First-principles data

We ran PET-OMat-S (machine-learned potential) on NiAuSb4 (space group P4/mmm) and found that its volume is 24.6 Å³ per atom.
When ZrMgTe2 (space group P63/mmc) is calculated with MACE-MPA-0+D3(BJ) (machine-learned potential), the volume is 23.9 Å³ per atom.
When InPd (space group Pm-3m) (-1.5% (111) biaxial strain) is calculated with LAK, the volume is 18.5 Å³ per atom.
We ran HSE06+D3(BJ) on TaPtS4 (space group P2/m) (at 1 GPa) and found that its volume is 18.2 Å³ per atom.
When Co4N (space group Pm-3m) (at 12 GPa) is calculated with WC, the volume is 9.6 Å³ per atom.
We ran r2SCAN+D3(BJ) on ZrTiSe2H2Br2 (space group R3m) (-1.5% biaxial strain in the (0001) plane) and found that its volume is 17.5 Å³ per atom.
We ran DFT (PBEsol) on Nb4Ta3C2N5 (space group R3m) and found that its volume is 10.7 Å³ per atom.
When Al2In3B2N7 (space group I4mm) (at 6 GPa) is calculated with DFT (r2SCAN), the volume is 9.9 Å³ per atom.
When CdMg3F8 (space group Cmmm) (+3% (100) biaxial strain) is calculated with PET-OMat-S (machine-learned potential), the volume is 13.1 Å³ per atom.
When CoPt2TiGe2 (space group P-6m2) is calculated with DFT (LDA), the volume is 13.8 Å³ per atom.
When Pb5S4Se (space group I4/m) is calculated with PET-OMat-S (machine-learned potential), the volume is 27.7 Å³ per atom.
We ran DFT (PBEsol) on BeLi2SiTe4 (space group P1) and found that its volume is 28.2 Å³ per atom.
When ZrHf (space group P-6m2) (+1% (0001) biaxial strain) is calculated with DFT (LDA), the volume is 21.6 Å³ per atom.
When Hg2CdMgSe4 (space group P3m1) (-2% (0001) biaxial strain) is calculated with PET-OMAD-S (machine-learned potential), the volume is 27.4 Å³ per atom.
When Al6Ru5 (space group Immm) is calculated with r2SCAN+rVV10, the volume is 14.2 Å³ per atom.
When AlGa6Sb3As4 (space group Imm2) is calculated with PET-MAD-S 1.6 (machine-learned potential), the volume is 25.3 Å³ per atom.